Simulation summary

We ran r2SCAN+D3(BJ) on NbSe2 (Cmcm, orthorhombic) and found that its density of states within about 0.4 eV of the Fermi level is 0.712 states/eV per atom.
When the (110) surface plane of ZrAgZn2 (Fm-3m, cubic) (film thickness 6.8 Å) is calculated with r2SCAN+SOC, the density of states within about 0.2 eV of the Fermi level is 0.589 states/eV per atom.